Crystal & Symmetry & Case & Theory & Remark & Result & measured \\
\hline
LiEuTeF & P4/nmm, no. 129 & - & PBEsol & - & lowest optical phonon at the zone centre (negative if imaginary) 68.33 cm⁻¹ & - \\
NbCr3CN3 & P3m1 & - & TPSS & - & density of states within about 0.2 eV of the Fermi level 0.431 states/eV per atom & - \\
BaSbAsO6 & P-31m & - & MACE-MPA-0 (machine-learned potential) & - & energy of formation -2.0 eV/atom & - \\
Sr4In2Zn6Sn3Ge5 & Fmm2 & -0.75% biaxial strain in the (001) plane & r²SCAN & - & longest distance from Zn to its first shell of neighbours 2.841 Å; strain normal to the (001) plane 0.396 % & - \\
HfAg$_3$NaS$_4$ & Ima2, no. 46 & - & PET-MAD-S 1.6 (machine-learned potential) & - & volume 24 Å³/atom & - \\
ordered In$_{0.75}$Al$_{0.25}$P$_{0.5}$Sb$_{0.5}$ & P3m1, no. 156 & +1% biaxial strain in the (10-10) plane & mTASK & doubtful: so small a gap may close between the k-points & median energy of the optical transitions 4.440 eV & - \\
C$_{10}$H$_{22}$MnN$_4$O$_{16}$P$_4$ & P-1, no. 2 & at 2.5 GPa & rVV10 & - & largest spin moment on one atom 4.292 μB & - \\
Ni$_4$FeMn$_3$ & P4/mmm, no. 123 & - & PBEsol & - & lowest optical phonon at the zone centre (negative if imaginary) 95.97 cm⁻¹ & - \\
Al$_2$RuTi & F-43m, no. 216 & +0.75% biaxial strain in the (111) plane & MACE-MPA-0 (machine-learned potential) & - & energy relative to the unstrained cell 1.415 meV/atom; mean in-plane stress, positive in tension 2.012 GPa & - \\
CoAl$_3$ & Immm, no. 71 & - & RPA@PBEsol & doubtful: it includes the strain energy of another functional's geometry & energy of formation -0.2 eV/atom & CoAl3 (phase not stated): formation enthalpy -36.4 kcal/mol (298 K) \\
Ga$_3$Ir$_2$Mg$_2$ & C2/m, no. 12 & -2.4% biaxial strain in the (001) plane & PBEsol & - & volume 16 Å³/atom & - \\
Al$_3$CoRh$_2$ & Cmmm, no. 65 & - & SevenNet-0 (machine-learned potential) & without LO-TO splitting & top optical phonon 308 cm-1 & - \\
ordered Hf$_{0.8}$Ti$_{0.2}$SeTe & P3m1, no. 156 & -0.75% uniaxial strain along [1-100] & HSE06 & - & calculated band gap 0.0 eV & - \\
SnCaCl$_6$ & R-3, no. 148 & - & r²SCAN & - & elastic constant C33 45.68 GPa; elastic constant C44 20.28 GPa; Poisson's ratio (Hill average) 0.248; longitudinal speed of sound in a polycrystal 3.755 km/s; transverse speed of sound in a polycrystal 2.173 km/s; elastic Debye temperature 240.9 K & - \\
ordered RbTe$_{0.5}$Se$_{0.5}$S$_2$ & P1, no. 1 & +2.4% uniaxial strain along [001] & PET-OMat-S (machine-learned potential) & - & volume 33 Å³/atom & - \\
ScV2Ga4 & I4/mmm & at 8 GPa & PBEsol & - & density of states within about 0.2 eV of the Fermi level 0.500 states/eV per atom & - \\
GeGaF$_5$ & C2/c, no. 15 & - & PBEsol & - & onset of strong absorption (10 per μm) 4.369 eV; reflectance at 589 nm 7.280 %; refractive index at 589 nm 1.739; extinction coefficient at 589 nm 0.000; refractive index at 193 nm 1.959; extinction coefficient at 193 nm 0.478 & - \\
In4Se5S3 & Cm & Cm order with 33% unlike pairs & HSE06+D3 & - & calculated band gap 1.0 eV & - \\
scheelite zirconium germanate & - & +4.5% shear strain between [100] and [001] & PBEsol & doubtful & mean electron mass 0.87 m_e & - \\
WZrS$_3$Se & Pm, no. 6 & +3% uniaxial strain along [001] & TM & - & density of states within about 0.2 eV of the Fermi level 0.614 states/eV per atom & - \\
RuMnScGe$_2$ & I-4m2, no. 119 & - & PBEsol & - & net moment 0.6 μB/atom & - \\
Mg4WTe3O16 & C2 & -2% biaxial strain in the (001) plane & PET-OMAD-S+D3(BJ) (machine-learned potential) & - & volume 11 Å³/atom & - \\
InCo$_2$ & P6$_3$/mmc, no. 194 & - & LDA & - & density of states within about 0.2 eV of the Fermi level 2.048 states/eV per atom; spin polarisation near the Fermi level -70.32 %; largest spin moment on one atom 1.489 μB & - \\
ordered Y$_2$Si$_{0.5}$Ge$_{0.5}$S & Cmmm, no. 65 & - & PET-OMat-S (machine-learned potential) & - & shear modulus (Hill average) 43.65 GPa; Young's modulus (Hill average) 109.3 GPa; Poisson's ratio (Hill average) 0.252; longitudinal speed of sound in a polycrystal 5.322 km/s; transverse speed of sound in a polycrystal 3.063 km/s; elastic Debye temperature 355.0 K & - \\